Calculated properties

1. MnCoPt2Pd2Ni10 (space group I4/mmm): DFT (r2SCAN) net magnetization 0.9 Bohr magnetons per atom
2. Co₄Rh₃ (112̄0) surface (space group R3̄m), 6.5 Å film: GAM net magnetization 1.5 Bohr magnetons per atom
3. Cr₂Ti₂C₃ (001) surface (space group C2/m), 9.6 Å film: DFT (PBEsol) net magnetization 0.2 Bohr magnetons per atom
4. SnRu₂Cr (space group Fm3̄m): hybrid DFT (HSE06) (remark: not the ground state) net magnetization 0.5 Bohr magnetons per atom
5. MoDyB₄ (space group Pbam): DFT (r2SCAN) net magnetization 0.8 Bohr magnetons per atom
6. NiSr₂RaO₅ (space group Immm): hybrid DFT (HSE06) net magnetization 0.0 Bohr magnetons per atom
7. KMnF₄ (potassium tetrafluoromanganate(III)) (space group P2₁/c): DFT (PBEsol) net magnetization 0.7 Bohr magnetons per atom
8. Co₅Mn (101) surface (space group P4/mmm), 7.1 Å film: DFT (PBEsol) (remark: doubtful) net magnetization 1.3 Bohr magnetons per atom
9. MnLiNaBr₂Cl₂ (space group Pm): SCAN net magnetization 0.7 Bohr magnetons per atom
10. AgNiCo₂ (110) surface (space group P4mm), 5.5 Å film: GAM net magnetization 1.1 Bohr magnetons per atom
11. Rb4IrO4 (space group I4/m): r2SCAN+D3(BJ)-ATM (remark: not the ground state) net magnetization 0.3 Bohr magnetons per atom
12. ZnCo₂Y (112̄0) surface (space group R3m), 4.0 Å film: DFT (PBEsol) net magnetization 0.4 Bohr magnetons per atom